DFT results

According to HSE06 hybrid DFT, S on C's site next to S on C's site in C (Fd-3m) (charge +1, spin 1/2, about C2h symmetry, nucleus: C with 4 C at 1.51 to 1.56 Å, 2.56 Å from the atom with the most spin, mean of 4 alike) has a carbon-13 contact hyperfine coupling of 9.91 MHz, a dipolar part of the ¹³C hyperfine interaction, (A∥ − A$_{iso}$)/2 of 1.65 MHz, an atomic spin population (Voronoi partitioning) of 0.013 electrons, a l = 0 projected spin population in the atom's PAW sphere of 0.001 electrons and a N$_p$↑ − N$_p$↓ in the atom's PAW sphere of 0.005 electrons. According to HSE06 hybrid DFT, the La-Si pair ($\mathrm{La_{Hf}}$–$\mathrm{Si_{Hf}}$) in HfSiO$_4$ (I4$_1$/amd) (most stable geometry for each charge state) (remark: the pair may not be bound; not checked against measurements) has a lowest of the three principal elastic dipole components, charge -3, Fermi level pinned to the VBM (positive = lattice dilation) of 39.0 eV, an intermediate principal component of the defect elastic dipole in charge state -3, Fermi energy at the valence-band maximum, positive for a defect that expands the host of 42.8 eV and a maximum principal elastic dipole, charge -3, E$_F$ − E$_{VBM}$ = 0 (positive for expansion) of 47.2 eV. According to r2SCAN meta-GGA, a Ga atom (bonded to 4 O; 2.61 Å from the defect) at interstitial H (charge +1; as a hydroxyl; nearest metals Zn at 2.3 Å, Ga at 2.6 Å, In at 2.6 Å, In at 2.7 Å and Ga at 2.9 Å) in In-Ga-Zn oxide (amorphous, 2:3:1 metal atomic ratio) (remark: not checked against measurements; a learned potential made the glass; without the cell's charged background, about 0.2 eV higher per unit of positive charge; with the core hole its sign may differ) has a Ga 1s XPS binding energy shift (initial-state approximation) referenced to the mean of all Ga sites in the defect-free film of 0.39 eV and a defect-induced initial-state shift in the Ga 1s binding energy of the same atom of 0.16 eV. According to LAK on r²SCAN geometries, a Ga atom (with a share of the trapped electrons; neighbours O at 1.92, 2.01, 2.04 and 2.11 Å; nearest metal Zn at 2.73 Å; 1.56 Å from the defect) at an O vacancy (charge 0; the missing O was bonded to 2 Ga and 1 Zn; nearest metals Ga at 1.6 Å, Zn at 1.7 Å, Ga at 2.2 Å, Ga at 2.6 Å and In at 3.3 Å) in In-Ga-Zn oxide (amorphous, 1:4:1 metal atomic ratio) (remark: such values missed their lab check; a learned potential made the glass) has a NQCC C_Q for Ga-71 of -17.5 MHz and an asymmetry η$_Q$ of the quadrupole coupling tensor of 0.40. According to r2SCAN meta-GGA, Cl replacing Sb in AlSb (F$\bar{4}$3m) (charge state 0, optimized geometry with off-center Cl, similar to an interstitial-vacancy complex) has an on-site force constant of Cl along the softest direction of 1.0 eV/Å², an on-site force constant of Cl along the intermediate principal axis of 2.9 eV/Å² and an on-site IFC of Cl (stiffest axis) of 4.5 eV/Å². At the r²SCAN molecular dynamics level, the recoil ejection of GeF from the surface of clean Ge(100)-p(2×2) buckled-dimer surface after addition of 3.1 F atoms per nm² (1.28 nm² cell, 0 K, one simulation of a 5.666 eV kick along the outward normal to the whole GeF unit, which is anchored by 3 Ge-Ge bonds and whose Ge sits 1.67 Å below the top atom) shows a normal translational energy of GeF at t = 15.83 fs of 4.91 eV, a normal translational energy of GeF at t = 33.5 fs of 3.32 eV, a normal translational energy of GeF at t = 53.11 fs of 2.39 eV, a normal translational energy of GeF at t = 76 fs of 1.87 eV, a normal translational energy of GeF at t = 105.42 fs of 1.36 eV and a normal translational energy of GeF at t = 134.84 fs of 0.97 eV. According to r²SCAN+rVV10//rev-vdW-DF2, CH3O adsorbed on Al/Cu-terminated η2-CuAl(001) (axes b < c < a) (remark: the same calculation in rev-vdW-DF2 missed its lab check) has a ΔE$_f$ (vs. CH$_4$(g), H$_2$O(g), H$_2$(g)) of -0.27 eV. According to rev-vdW-DF2, Ni(CH$_2$CHCH$_2$) on Si-terminated NiSi$_2$(111) with 15.6 Ni atoms per nm² preadsorbed (lateral cell area: 1.15 nm²) has an adsorbate net charge from Bader charge analysis of -0.05 e, an adsorption-induced work function change of -0.38 eV and a highest unscaled harmonic adsorbate frequency ω$_{max}$ of 3110 cm⁻¹. According to HSE06 on r²SCAN geometries, a Ga atom (bonded to 5 O; 3.61 Å from the defect) at an O vacancy with one H 3.0 Å away (charge -1; as H on metal; the missing O was bonded to 3 Ga; the metals nearest to the vacant site are Ga at 1.0 Å, Ga at 1.8 Å, Ga at 2.5 Å, Ga at 3.0 Å and Ga at 3.2 Å) in amorphous Ga2O3 (remark: such values missed their lab check; a learned potential made the glass; metals trap two of the electrons; includes a lasting rearrangement of the glass) has a NQCC C_Q for Ga-71 of -19.5 MHz. According to ωB97M-V/SMD//B3LYP-D4, the third intermediate in the aqueous cleavage of the Si-O bond of Si(CF3)(OH)2-OSiH3 (a cluster model of a low-k film or a silane's monolayer) by water (3 further explicit waters, in pure water, associative path; at this point: adduct) has a Wiberg bond index of the Si–O bond to the leaving group of 0.37, a partial charge on the central Si from IAO population analysis of 1.74 e and an IAO atomic charge on the departing O atom of -0.85 e. According to LAK on r²SCAN geometries, an O atom (bonded to 2 In and 1 Ga; 2.84 Å from the defect) at an O vacancy holding two H (charge +2; as one H on metal and a hydroxyl; the missing O was bonded to 2 Ga and 1 Zn; nearest metals Ga at 1.8 Å, Zn at 1.9 Å, Ga at 2.8 Å, Ga at 3.2 Å and In at 3.5 Å) in In-Ga-Zn oxide (amorphous, 10:1:1 metal atomic ratio) (remark: such values missed their lab check; a learned potential made the glass) has a ¹⁷O quadrupole coupling constant (C_Q) of 4.59 MHz. According to r2SCAN meta-GGA, Al_Zn-doped cubic ZnS (F-43m) at 6.25% Zn-site occupancy (1.6×10^21 cm^-3) (periodic dopants in the neutral charge state, lattice vectors of the r2SCAN-relaxed undoped host, spin-orbit effects omitted) (remark: the same calculation in HSE06 missed its lab check) has a calculated change in E$_g$ with doping (host-like valence edge to host-like conduction edge) of 0.037 eV. At the DD-PBE0 on HSE06 geometries level, the Al-Ta pair ($\mathrm{Al_{Zr}}$–$\mathrm{Ta_{Hf}}$) in ZrHfO$_4$ (Pc) (polar orthorhombic phase, Hf and Zr in alternate (001) planes, charge +1, spin 1/2, about C1 symmetry, nucleus: O with 1 Al at 1.96 Å, 1 Hf at 2.32 Å and 1 Zr at 2.48 Å, with the most spin) (remark: a lower, rearranged state exists) shows a ¹⁷O isotropic hyperfine coupling constant of -45.8 MHz, an anisotropic ¹⁷O hyperfine coupling constant b (A∥ = a + 2b) of -120 MHz, a ¹⁷O nuclear quadrupole coupling e²Qq/h of -12.8 MHz and an atomic spin population (Voronoi partitioning) of 0.794 electrons. According to DD-PBE0 on HSE06 geometries, the Ga-N pair ($\mathrm{Ga_{Zr}}$–$\mathrm{N_{O}}$) in baddeleyite (ZrO$_2$) (charge +3, spin 1/2, on the O site with 3 Zr at a mean 2.09 Å, about C1 symmetry, nucleus: Zr with 6 O at 2.00 to 2.29 Å and 1 N at 2.79 Å, 2.79 Å from the atom with the most spin) has a C$_Q$(⁹¹Zr) of 57.6 MHz and an atomic spin population (Voronoi partitioning) of 0.016 electrons. At the r²SCAN on r²SCAN+rVV10 geometries level, a Ti atom (in C9H21O3Ti; bonded to 3 O, and to 2 O of the surface) of reacted Ti(OiPr)4 (split into C9H21O3Ti (on Mo and O) and C3H7O (on Mo)) on 0.5 ML O(3-fold hollow)/Mo(110)-(2×1) (coverage 0.55 × 10¹⁴ cm⁻²) (remark: other products may be lower) shows a ground-state Bader charge of Ti of 2.19 e, a Bader charge on Ti in the core-hole state, including the charge of the hole of 1.86 e and a Bader electrons gained by the adsorbate upon core-hole creation (overestimates the charge transfer) of 1.08. At the HSE06 on r²SCAN geometries level, a Zn atom (bonded to 4 O at 1.94 to 2.21 Å) in a-In-Zn-O (cation ratio In:Zn = 1:5) (quenched structure 4, no defects) (remark: such values missed their lab check; a learned potential made the glass; the sign means little, as η is near 1) shows a zinc-67 quadrupolar coupling C_Q of 14.2 MHz. According to TASK, substitutional Ga on the Si site near the interface of SiO$_2$ on the polar faces of GaN (GaN(0001)/a-SiO$_2$, Ga face, interface 1, 2.0 Å into a-SiO$_2$, site coordinated by 4 O) (remark: one site in one model; involves a charge at which the stack's own anions bond to each other; the same calculation in HSE06 missed its lab check) has an effective Hubbard correlation energy U of the defect at charge 0 of 0.79 eV. At the rev-vdW-DF2 level, the band of the rock of CH3 bonded to Si (the highest in wavenumber of 3 such; 3 modes per cell) at the reacting site before the step O-SiMe3* + Si2Cl6 → O-Si(SiCl3)Cl2* + SiMe3Cl (earlier: SiMe3(NMe2) binds at O-H and loses NMe2 as HNMe2; SiCl3 = trichlorosilyl) on α-cristobalite SiO$_2$(101) surface with 4.9 single silanol groups per nm² (A$_{cell}$ = 1.6 nm²) (remark: not checked against measurements) shows a surface-normal component of the infrared intensity per cell of 23 km/mol. According to r²SCAN ΔSCF on r²SCAN+rVV10 geometries, an O atom (in C4O4W; bonded to C, and to W of the surface) of the adsorbed product of the step W(CO)5* → W(CO)4* + CO* (earlier: W(CO)6 dissociates at its bond to CO) on clean (110) surface of tungsten (coverage 0.88 × 10¹⁴ cm⁻²) (remark: its lab check passed, but had no case like this; the product may have lower forms) has an O 1s binding energy (referenced to the Fermi level, calibrated to one measured line) of 530.70 eV. According to RPBE//r²SCAN+rVV10, initially clean rutile GeO$_2$(110) with 0.9 adsorbed HCl molecules per nm² (A = 1.07 nm² per surface cell) (remark: sensitive to the slab's thickness) has a modification-induced vacuum level shift, measured against the potential deep inside the slab of -0.09 eV. According to PW6B95-D3(BJ)//ωB97X-D3(BJ), an intermediate in the gas-phase formation of TaClI$_4$ and TiCl$_3$I from TaI$_5$ and TiCl$_4$ via ligand exchange (singlet state, old and new bonds both present) (remark: not checked against measurements) has a H$_{rel}$ (298 K, separated reactants as zero) of -52.5 kJ mol⁻¹. At the r2SCAN meta-GGA level, a Cl interstitial in HfN (Fm$\bar{3}$m) (most stable, Cl replaces an N atom and kicks it out, 4 N and 6 Hf around Cl, host N displaced off lattice sites, μ_Cl from HCl decomposing to give off H$_2$) (remark: not checked against measurements; the small cell strains the interstitial, raising its energy) shows a solution energy without ZPE correction of 8.32 eV and a solution energy E$_{sol}$ including zero-point energy of 8.34 eV. According to HSE06 on r²SCAN geometries, a Zn atom (bonded to 4 O; 3.55 Å from the defect) at an O vacancy holding one H (charge +1; as H on metal; the missing O was bonded to 4 Zn; nearest metals Zn at 1.6 Å, Zn at 2.0 Å, Zn at 2.1 Å, Zn at 2.9 Å and Zn at 3.5 Å) in a-Ga-Zn-O (cation ratio Ga:Zn = 1:5) (remark: such values missed their lab check; a learned potential made the glass) has a zinc-67 quadrupolar coupling C_Q of -11.3 MHz. At the BEEF-vdW on rescaled rev-vdW-DF2 geometries level, subsurface interstitial O under the Pd(111) surface (the most weakly bound atom of an adsorbed layer of 15.1 O atoms/nm² (9 per cell), with the others left on the surface, most stable site up to 2.15 Å deep) (remark: the same calculation in rev-vdW-DF2 missed its lab check on pure metals; a host atom moved far off its site; metastable, as a structure with a displaced host atom lies over 1 eV lower; reference state: metastable, as a structure with a displaced host atom lies over 1 eV lower) shows an E − E(O on surface) of -1.03 eV. At the r²SCAN+rVV10 with HSE06 band edges + a hydrogenic model with r²SCAN's band mass level, P replacing Te in zinc-blende CdTe (remark: spin-orbit coupling matters here, and is left out; this method missed its lab check) shows an acceptor ionization energy (0/-1) of 0.07 eV and a (0/-1) acceptor level below the conduction band of 1.50 eV. As measured, CdTe (F-43m) has a defect level above the valence band of 68.2 meV (for P, acceptor on Te site, 1s3/2 ground state) and a defect level above the valence band of 0.32 eV (for P, deep hole trap P1 specific to P doping, not the shallow acceptor; emission activation energy, p-type, DLTS). At the harmonic transition-state theory on r²SCAN+rVV10//rev-vdW-DF2 level, the reaction Ru(EtCp)(dmpd)* → Ru(EtCp)* + dmpd* on Ru(0001) precovered with 3.8 NH per nm² (1.59 nm² cell, dmpd: 2,4-dimethylpentadienyl) (remark: the same calculation in rev-vdW-DF2 missed its lab check on clean surfaces' barriers; the barrier may be too high, as the path starts above the reactants' lowest state; the path may rise further; only an estimate, as no saddle converged; may be too fast, as any rise to the separated fragments isn't counted) shows a log10 of the forward rate coefficient in s⁻¹ at 200 °C of -2.2, a log10 of the forward rate coefficient in s⁻¹ at 300 °C of 0.4, a log10 of the forward rate coefficient in s⁻¹ at 400 °C of 2.2 and a base-10 logarithm of the reaction probability per incident gas molecule at 300 °C, if not blocked by the layer of -6.8. At the DD-r²SCAN + one-dimensional multiphonon theory with HSE06 coupling level, the Nb-H pair ($\mathrm{Nb_{Hf}}$–$\mathrm{H_{i}}$) in monoclinic HfO$_2$ (P2$_1$/c) (total magnetic moment 0 μB for q = 0 and 1 μB for q = -1) (remark: from an extrapolated curve; such values missed their lab check badly, and real capture can be far faster) shows an electron capture cross section by direct multiphonon emission at 300 K for the defect in charge state 0 of 3.1e-17 cm². At the HSE06 ΔSCF on r²SCAN+rVV10 geometries level, a surface O atom (bonded to Al, and to B of the adsorbate; 0.1 Å below the adsorbate-free surface's top heavy atom) beside intact adsorbed BCl3 on AlN(10-10), with one OH on each top Al and one H on each top N (coverage 1.08 per nm²) (remark: its lab check passed, but had no case like this; the surface is metastable, as it has a lower form; a bond of the surface opens) shows an E$_B$(O 1s) (adsorbate-free surface E$_{vac}$ = 0, calibrated to one experimental line) of 535.43 eV. According to HSE06 on r²SCAN geometries, an O atom (bonded to 4 In; 3.43 Å from the defect) at an O vacancy holding two H (charge 0; as two H on metals; the missing O was bonded to 2 In and 2 Zn; nearest metals Zn at 1.9 Å, In at 2.4 Å, Zn at 2.6 Å, In at 2.8 Å and Zn at 3.0 Å) in a-In-Zn-O (cation ratio In:Zn = 1:2) (remark: such values missed their lab check; a learned potential made the glass) has a ¹⁷O quadrupole coupling constant (C_Q) of 2.27 MHz. According to r²SCAN on HSE06 geometries, Hf on La's site next to a vacancy of La in hexagonal La2O3 (P-3m1) (charge -3, spin 1/2, about C1 symmetry, nucleus: O with 4 La at 2.32 to 2.45 Å, 4.65 Å from the atom with the most spin) (remark: not fully relaxed; probably depends on the cell's size; in a test radical the isotropic part was over 25% off the all-electron value) has a ¹⁷O isotropic hyperfine coupling constant of -4.36 MHz and an anisotropic ¹⁷O hyperfine coupling constant b (A∥ = a + 2b) of -4.06 MHz. At the optB86b-vdW on r²SCAN geometries level, vacancy-mediated Zn diffusion in AlTa$_2$C (P6$_3$/mmc) (occupying the Al lattice site, associated with a missing Al atom) (remark: the same calculation in r2SCAN missed its lab check; diffusion in real samples may be far faster) shows an activation energy for diffusion including the vacancy formation energy relative to bulk aluminum of 3.62 eV. At the HSE06-D3(BJ)//r²SCAN+rVV10 level, the reaction O-H* + Sn(iPr)(NMe2)3 → O-Sn(iPr)(NMe2)2* + HNMe2 (first ligand exchange) on amorphous InGaZnO4 with 6.9 OH per nm² (1.16 nm² cell) (remark: r2SCAN+rVV10 missed its lab check on barriers; a barrierless path may exist; one patch of a glass that a learned potential made) shows an energy barrier relative to the adsorbed reactants of 0.24 eV, a barrier height measured from the separated reactants of -1.42 eV, a reverse barrier from the adsorbed products of 0.77 eV and an overall ΔE‡ including the desorption step (greatest rise from any state to any that follows it) of 0.59 eV.